1. hafnium silicate (space group I4_1/amd, No. 141), point defect In_Si, at the chemical-potential limit giving the lowest formation energy, Δμ(In) = -2.98 eV, Δμ(Si) = -7.1 eV (elemental references): r²SCAN with HSE06 band edges (remark: not converged with the cell's size; not checked against measurements) formation energy in the +2 charge state with the Fermi level at the valence band maximum 2.40 eV, formation energy in the -1 charge state with the Fermi level at the valence band maximum 6.00 eV, formation energy in the -2 charge state with the Fermi level at the valence band maximum 12.80 eV, formation energy in the -3 charge state with the Fermi level at the valence band maximum 17.94 eV, E_form (E_F at midgap) 2.37 eV
2. CH2C(CH2)O on Cu(111): RPBE//rev-vdW-DF2 (remark: the same calculation in rev-vdW-DF2 missed its lab check) formation energy (gas-phase references: CH4, H2O, H2) 5.10 eV